Compound  Symmetry  System  Theory  Result
orthorhombic Ca<sub>3</sub>CuIr  Pmmn  -  r²SCAN  ε″ (interband, 0.5 eV) 52; ε″ (interband, 0.75 eV) 41; ε″ (interband, 1 eV) 29; ε″ (interband, 1.25 eV) 18; ε″ (interband, 1.5 eV) 14; ε″ (interband, 2 eV) 12
Hf6MnP2  P-62m  -  r²SCAN  Hf–Mn nearest-neighbor distance 2.57 angstrom; Hf–P nearest-neighbor distance 2.75 angstrom
Cs2RbTaPo4  I-42m  -  r2SCAN+rVV10  occupation n_6p per Po atom 4.7; Po 6p-band center vs. VBM (occupied states) -1.26 eV
orthorhombic Au<sub>3</sub>Ge  Pmm2  -  r²SCAN  density of states at the Fermi level with spin-orbit coupling 0.36 per eV per atom
Rb2ZnP2Se6  P-1  -  r2SCAN+rVV10  theoretical bandgap energy 2.19 eV
GdRu2Si2  I4/mmm  -  r²SCAN  Drude plasma frequency 4.73 eV; root-mean-square Fermi velocity 5.65 ×10⁵ m/s; ρλ 13.0 ×10⁻¹⁶ Ω m²; lowest plasma frequency ω<sub>p</sub> 4.14 eV; largest intraband plasma frequency 5.73 eV; ρλ product along the best axis 9.19 ×10⁻¹⁶ Ω m²
monoclinic CaLaPdSi<sub>2</sub>  C2/m  -  r²SCAN  second-order elastic constant C<sub>11</sub> 101 GPa; second-order elastic constant C<sub>12</sub> 56.6 GPa; second-order elastic constant C<sub>13</sub> 48.4 GPa; second-order elastic constant C<sub>22</sub> 126 GPa; second-order elastic constant C<sub>23</sub> 60.2 GPa; second-order elastic constant C<sub>33</sub> 128 GPa
monoclinic Cr<sub>4</sub>S<sub>8</sub>TlV  Cm  -  r²SCAN  rate of change of the band gap with pressure -19.0 meV/GPa; theoretical band-gap deformation potential dE_g/d ln V 1.14 eV; theoretical logarithmic volume derivative of the minimum direct bandgap 1.11 eV; slope of ln(magnetic moment) vs. ln(volume) 0.40; bulk modulus of elasticity 59.9 GPa
rhombohedral GdLiS<sub>2</sub>  R-3m  Gd-155 Moessbauer spectrometry  r²SCAN  δ(Gd) relative to the SmPd<sub>3</sub> source 0.49 mm/s; eQV_zz(Gd) 1.20 mm/s; gadolinium electric field gradient (V<sub>zz</sub>) 2.73 ×10²¹ V/m²; η<sub>Q</sub>(Gd) 0.02
tetragonal GeRu<sub>2</sub>Ta  I4/mmm  -  r²SCAN  Ru-site μ<sub>spin</sub> magnitude (incl. SOC) 0.45 μ_B; total spin magnetic moment with spin-orbit coupling 0.92 μB per formula unit
monoclinic C<sub>2</sub>H<sub>4</sub>N<sub>4</sub>O  P2<sub>1</sub>/c  -  r2SCAN+rVV10  electron density-of-states effective mass 7.1 m₀; electron effective density of states (Nc) at room temperature 4.7e+20 per cm³; energy separation to the next conduction band 0.00 eV; hole effective mass 9.1 m₀; valence-band density-of-states effective mass 10 m₀; effective DOS N<sub>v</sub> (T = 300 K) 8.5e+20 per cm³
monoclinic Ag<sub>2</sub>FeSc<sub>8</sub>  C2/m  -  r²SCAN  average volume of scandium atoms by Bader partitioning 14.6 Å^3; average volume of iron atoms by Bader partitioning 39.4 Å^3; average volume of silver atoms by Bader partitioning 38.8 Å^3
KOsBr6  C2/c  -  r2SCAN+rVV10 shifted to the HSE06 gap  theoretical blueshift of the absorption onset from the bandgap 0.07 eV; direct absorption onset at α = 10 μm⁻¹ 1.86 eV; α<sub>dir</sub>(589 nm) 31 per μm; ideal solar cell efficiency for a 0.5 μm thick absorber with direct absorption only 28.2 %
tetragonal AgAuGa<sub>2</sub>Se<sub>4</sub>  I-4  -  r2SCAN with spin–orbit coupling  r2SCAN band gap with spin-orbit coupling 0.23 eV
monoclinic C<sub>6</sub>H<sub>7</sub>N<sub>3</sub>O<sub>2</sub>  P2<sub>1</sub>/c  -  r2SCAN+rVV10  electron effective mass m<sub>e</sub>* at 32° to [101] 11 m₀; conduction-band effective mass along b 16 m₀; electron effective mass m<sub>e</sub>* at 24° to [10−1] 33 m₀
ScCo2  Fd-3m  -  r²SCAN  ⟨q<sub>Bader</sub>⟩(Sc) 1.47 e; ⟨q<sub>Bader</sub>⟩(Co) -0.73 e
tetragonal divanadium hydride (V<sub>2</sub>H)  I4<sub>1</sub>/amd  -  r²SCAN  occupation n_3d per V atom 4.0; occupied V 3d band centre relative to E<sub>F</sub> -1.51 eV; occupation n_1s per H atom 1.2; occupied H 1s band centre relative to E<sub>F</sub> -7.20 eV
trigonal ordered Mg<sub>0.5</sub>Cd<sub>0.5</sub>Te  P3m1  -  r2SCAN+rVV10  ab-plane effective electron mass 0.14 m₀; electron effective mass along [001] 0.18 m₀
Mg2Co5InB2  P4/mbm  -  r²SCAN  shear modulus of elasticity 81.2 GPa; Young's modulus (Y) 205 GPa; Poisson's coefficient ν 0.26; theoretical density 6.92 g/cm3; bulk modulus of elasticity 143 GPa; universal anisotropy index (5G_V/G<sub>R</sub> + K<sub>V</sub>/K<sub>R</sub> − 6) 0.53
tetragonal CdHLiPt<sub>2</sub>  P4/mmm  -  r²SCAN  volume per atom 12.8 Å^3/atom
orthorhombic CdHg<sub>2</sub>Se<sub>2</sub>Te  Cmc2<sub>1</sub>  -  r2SCAN+rVV10  shear modulus of elasticity 12.6 GPa; Young's modulus (Y) 34.8 GPa; Poisson's coefficient ν 0.38; theoretical density 7.20 g/cm3; bulk modulus of elasticity 48.7 GPa; universal anisotropy index (5G_V/G<sub>R</sub> + K<sub>V</sub>/K<sub>R</sub> − 6) 0.34
Tm10S19  P42/n  -  r²SCAN  formation enthalpy -2.05 eV atom⁻¹
monoclinic Cl<sub>6</sub>K<sub>3</sub>Sc  P2<sub>1</sub>/c  -  r2SCAN+rVV10 shifted to the HSE06 gap  direct absorption onset at α = 1 μm⁻¹ 5.72 eV; theoretical blueshift of the absorption onset from the bandgap 0.12 eV; direct absorption onset at α = 10 μm⁻¹ 5.87 eV; α<sub>dir</sub>(589 nm) 0.00 per μm; ideal solar cell efficiency for a 0.5 μm thick absorber with direct absorption only 0.0 %
LaRh2Pt  R-3m  -  r²SCAN  spectral reflectance R(λ) at 450 nm 57 %; spectral reflectance R(λ) at 550 nm 60 %; spectral reflectance R(λ) at 633 nm 63 %; spectral reflectance R(λ) at 650 nm 64 %